Computed values

Mo(CO)6 adsorbed on bare wurtzite ZnO(10-10), coverage 0.75 per nm², intact | HSE06-D3//r²SCAN+rVV10 (remark: not checked against measurements) | Ead (negative values indicate attraction to the surface) -1.48 eV